## Hf2N2S (Immm), S_i
DD-RSH-CAM results
remark: further charges may be stable
transition level above valence band (0/-2): 2.32 eV
transition level below conduction band (0/-2): 1.20 eV

## ZnMgSe2 (P3m1), H_i
DD-RSH-CAM results
transition level above valence band (+1/-1): 2.22 eV
transition level below conduction band (+1/-1): 1.37 eV

## Cd4TeSe3 (P-43m), Se_Cd
r2SCAN+rVV10 with HSE06 band edges results
remark: further charges may be stable
zero phonon line (electron capture at charge +1): 1.08 eV
relaxation energy (electron capture at charge +1): 0.50 eV
mean phonon energy (electron capture at charge +1): 17 meV
lower bound on the Huang Rhys factor (electron capture at charge +1): 29.4
classical barrier to nonradiative capture (electron capture at charge +1): 0.17 eV
emission peak if radiative (electron capture at charge +1): 0.58 eV

## minrecordite (CaZnC2O6), Cl_O
r2SCAN with HSE06 band edges results
zero phonon line (hole capture at charge 0): 3.99 eV
relaxation energy (hole capture at charge 0): 2.52 eV
mean phonon energy (hole capture at charge 0): 73 meV
lower bound on the Huang Rhys factor (hole capture at charge 0): 34.7
classical barrier to nonradiative capture (hole capture at charge 0): 0.21 eV
emission peak if radiative (hole capture at charge 0): 1.47 eV

## MgTi2P3O12 (R-3c), (11-26) surface plane, terminated by O over O and 4 O
r2SCAN results
work function: 4.7 eV

## double perovskite ScCa2SbO6, (001) surface plane, terminated by 2 O over ScSb, from the bulk band edges
r2SCAN results
ionization energy: 6.6 eV

## MgTi2O10P2 (P21/c), Vac_Mg, in the growth limit that most favours this defect
r2SCAN with HSE06 band edges results
formation energy with Fermi level at valence band top (charge +2): 2.00 eV
formation energy with Fermi level at valence band top (charge +1): 2.96 eV
formation energy with Fermi level at valence band top (charge -1): 5.00 eV
formation energy with Fermi level at valence band top (charge -2): 6.88 eV

## ScNiSr3O6 (C2/c), (11-1) surface plane, terminated by 2 Sr over O, from the bulk band edges
r2SCAN+U results
ionization energy: 3.0 eV

## M-fergusonite NbLuO4, Cl_O, site (0.17, 0.29, 0.66), multiplicity 8, Wyckoff letter f
r2SCAN with HSE06 band edges results
remark: further charges may be stable
transition level above valence band (+1/0): 3.86 eV
transition level below conduction band (+1/0): 1.37 eV

## A-type Dy2O3, Vac_O, 1a (0, 0, 0)
HSE06 results
remark: further charges may be stable; 4f levels left out
transition level above valence band (+2/0): 4.29 eV
transition level below conduction band (+2/0): 1.46 eV

## Nb2La5O12 (C2/m), (100) surface plane, terminated by 2 La over 4 O
r2SCAN results
remark: The ionisation energy lies outside the usual range, so it may be wrong
surface energy: 1.2 J/m²

## weberite CrNiNa2F7, (010) surface plane, terminated by Na (out of NaNiF) over 2 F, from the bulk band edges
HSE06 results
electron affinity: 0.7 eV

## Fe2MgO4 (Cmcm), (130) surface plane, terminated by O over Mg
r2SCAN+U results
computed gap at face: 1.67 eV

## A-type Y2O3 (P-3m1), F_O, defect at 2d (1/3, 2/3, 0.65), optimal synthesis conditions for its formation
r2SCAN with HSE06 band edges results
formation energy with Fermi level in mid gap: -1.07 eV

## Bi2BaF12 (P1)
r2SCAN+rVV10 results
formation energy: -2.5 eV per atom

## InSeO4H (P-1), (001) surface plane, terminated by 2 O over Se
r2SCAN results
filled surface states above valence top: 0.24 eV
tensile surface stress averaged over directions: 0.1 N/m

## Al4GaSb5 (Imm2), Si_Al, crystallographic site 4d, (x, y, z) = (0, 0.4, 0.0)
HSE06 results
remark: further charges may be stable
transition level above valence band (+1/-1): 1.49 eV
transition level below conduction band (+1/-1): 0.11 eV

## KNOF2 (Pnma), Vac_F^0, fluorine chemical potential at its upper limit
r2SCAN results
formation energy: 2.9 eV

## LiTaF6 (R-3)
r2SCAN with HSE06 band edges results
remark: only lower bounds
p type limit above valence band: 1.11 eV
n type limit below conduction band: 0.45 eV

## BiAgSrSe3 (P21/m), (100) surface plane, terminated by Ag over Se, from the bulk band edges
r2SCAN+rVV10 results
ionization energy: 5.1 eV

## Mg4SnSe6 (Cc), N on Se's site, site 4a at 0.34 0.22 0.54
r2SCAN+rVV10 with HSE06 band edges results
transition level above valence band (+1/0): 0.74 eV
transition level below conduction band (+1/0): 1.94 eV
transition level above valence band (0/-1): 0.87 eV
transition level below conduction band (0/-1): 1.81 eV

## Cu(C4H4N2)(SCN) (P21), H vacancy, site 2a at 0.38 0.57 0.39
HSE06 results
transition level above valence band (0/-1): 1.65 eV
transition level below conduction band (0/-1): 0.85 eV

## alpha-V2Zn2O7 (C2/c), (11-1) surface plane, terminated by O over O and ZnO, from the bulk band edges
r2SCAN results
electron affinity: 4.6 eV

## TiMnF6 (Fm-3m), (100) surface plane, terminated by F over MnTiF4
r2SCAN+U results
surface energy: 0.3 J/m²

## C18H10N4O4Zn (P-1), (01-1) surface, ending in half a plane of C over H
r2SCAN+rVV10 results
surface energy: 0.2 J/m²

## AlCr3B4 (Pmmm), (001) surface plane, terminated by Cr over B
r2SCAN results
work function: 4.3 eV

## Cu2Ti (Cmcm), (001) surface plane, terminated by Cu2Ti over Cu2Ti
r2SCAN results
moment within spheres of topmost atoms (Ti): 0.69 μB

## Ti9O2N4 (P-3c1), (0001) surface plane, terminated by half a plane of O over N and, on the other side, terminated by half a plane of O over 3 Ti
r2SCAN results
mean surface energy: 2.66 J/m²
mean tensile surface stress averaged over directions: 0.3 N/m

## MgZn2Se3 (Cc), interstitial Zn
r2SCAN with HSE06 band edges results
remark: further charges may be stable
emission width at 300 K (hole capture at charge 0): 0.35 eV

## YOF, C migration by the interstitial mechanism, rhombohedral, charge -2
r2SCAN results
remark: At the highest saddle the closed shell isn't the lowest electronic state; this method missed its lab check
migration barrier (within the (0 0 1) plane): 2.53 eV

## Hf2Al3 (Fdd2), (111) surface, ending in Al over Al and Hf and, on the other side, ending in HfAl over Hf
r2SCAN results
mean surface energy: 2.04 J/m²
mean tensile surface stress averaged over directions: 1.9 N/m

## Si2CN4 (Aea2), Ti_C
DD-RSH-CAM results
transition level above valence band (-2/-3): 6.02 eV
transition level below conduction band (-2/-3): 1.44 eV
transition level above valence band (-3/-4): 6.77 eV
transition level below conduction band (-3/-4): 0.69 eV